First-principles data

DyZn3 (Pnma) / r²SCAN / ρλ along the worst axis: 24.3 ×10⁻¹⁶ Ω m²
intermetallic NiInGa (#216) / r²SCAN / bulk elastic modulus: 104 GPa
magnesium titanium nitride (MgTi3N) (#63) / r²SCAN / L* (CIELAB colour): 78 / CIELAB a* (+ red, − green): -1 / colour coordinate b*: 5 / chroma (C*ab): 5
barium palladium gallium germanide (Ba2Pd3Ga4Ge) (#115) / r²SCAN / Ge NQCC (absolute value): 53.7 MHz / max. NQR freq. (Ge): 8.95 MHz